DFT results

slab model of the orthorhombic Pbcn ZrO2 (011) surface (free-standing, 3 cation layers), indexing cell: 5.0 × 5.6 × 5.2 Å, adsorbates: none
functional: r2SCAN+rVV10
remark: not checked against measurements; the Pbcn crystal isn't quite a minimum; the film left that phase as it relaxed, and what it became depends on the search
surface excess energy per unit area relative to the parent crystal, averaged over both sides: 1.621 J/m²
energy difference E − Em (m: bulk monoclinic P21/c phase): 1438.7 meV per cation
magnitude of the vacuum-level step across the film: 0.00 eV

free-standing HfO2 slab (parent phase: polar orthorhombic Pca21, orientation: (111), cation layers: 5), polar axis [001], no adsorbates
functional: PBEsol on r2SCAN+rVV10 geometries
remark: not checked against measurements; includes the effect of the field from its faces' net charge
surface excess energy per unit area relative to the parent crystal, averaged over both sides: 1.422 J/m²
energy difference E − Em (m: bulk monoclinic P21/c phase): 458.7 meV per cation

isolated slab with 4 metal-atom layers built from bulk P42/nmc Hf0.5Zr0.5O2 in the (110) orientation, Miller indices referred to a 3.6 × 3.6 × 5.2 Å cell, alternating Hf and Zr planes, 2 O each replaced by 2 F per surface per 26 Å² cell
functional: r2SCAN on r2SCAN+rVV10 geometries
remark: not checked against measurements; the film left that phase as it relaxed, and what it became depends on the search
area-normalized excess energy ΔE/2A (average of both faces, relative to the crystal and free HF and H2O at 0 K): -1.705 J/m²
excess energy over the bulk monoclinic (P21/c) polymorph and free HF and H2O molecules at 0 K: -583.6 meV per cation
magnitude of the vacuum-level step across the film: 0.00 eV